DFT results

crystal & symmetry & case & functional & remark & result & lab value \\
\hline
Ir$_{4}$Co & - & film, in (0001) orientation,, t$_{film}$ ≈ 11 Å, surface ∥ parent {111}_cubic, outermost Ir → Rh & MS1 & - & work function 5.09 eV & - \\
(11-20) ordered Mg$_{0.4}$Cd$_{0.6}$Se$_{0.2}$Te$_{0.8}$ surface & R3m, no. 160 & film 4.5 angstroms in thickness & LDA & - & electron affinity 3.46 eV & - \\
Hf5RhSb2 & I4/mcm & (101) surface, 12.2 Å film & SOGGA & - & density of states within about 0.2 eV of the Fermi level 0.991 states/eV per atom & - \\
Ti5Cu & Cmmm & (100) surface, 4.0 Å film & TM & doubtful: it includes the strain energy of another functional's geometry & surface energy 2.00 J/m² & - \\
(001) beta-CsBiS$_{2}$ surface & P2$_{1}$/c, no. 14 & film 7.2 angstroms in thickness & PBEsol & - & calculated band gap 1.84 eV & bulk CsBiS2 (β, CsSbS2 type, P21/c): band gap = 1.43 eV \\
YTi2Rh2 & I4/mmm & neutral Ti-on-Rh antisite, 25-atom cell & r²SCAN+SOC & - & density of states within about 0.4 eV of the Fermi level 0.904 states/eV per atom & - \\
OsRuFe2P4 & Pm & - & PBEsol & - & density of states within about 0.4 eV of the Fermi level 0.462 states/eV per atom; spin polarisation near the Fermi level -8.53 %; shear modulus (Hill average) 125.5 GPa; Young's modulus (Hill average) 320.4 GPa; highest zone-centre vibration of the computed cell 465.6 cm⁻¹; largest spin moment on one atom 0.192 μB & - \\
MgLa$_{2}$Ni$_{3}$Sb$_{4}$ & P-4m2, no. 115 & neutral vacancy on the antimony sublattice ($\mathrm{V_{Sb}}$) (site 1 of 3), 30-atom supercell, elemental reference states & PET-OMat-S (machine-learned potential) & - & formation energy 1.17 eV & - \\
Ba$_{2}$UCuO$_{6}$ & I4/m, no. 87 & sulfur dopant on an oxygen site ($\mathrm{S_{O}}$) (4-fold site), substituted fraction x = 1/18 & PBEsol & doubtful: the moment doesn't fit the electron count, so bands are partly filled on this k-mesh & net spin moment of the cell 2.625 μB; largest spin moment on one atom 0.517 μB & - \\
boron nitride (BN) & F-43m, no. 216 & antimony dopant on a boron site ($\mathrm{Sb_{B}}$), substituted fraction x = 1/27 & HSE06 & - & calculated widest gap near the Fermi level 4.607 eV & undoped BN (cubic, F-43m): band gap = 6.1 eV (single crystal, indirect, absorption onset, reflectance and transmittance) \\
M-type lutetium orthotantalate & C2/c, no. 15 & sulfur dopant on an oxygen site ($\mathrm{S_{O}}$) (3-fold site), substituted fraction x = 1/16 & LDA & doubtful: it includes the strain energy of another functional's geometry & substitution energy 4.78 eV & - \\
HfTiInN & P-3m1 & neutral Hf-on-Ti antisite, 32-atom cell & N12 & - & density of states within about 0.4 eV of the Fermi level 0.448 states/eV per atom & - \\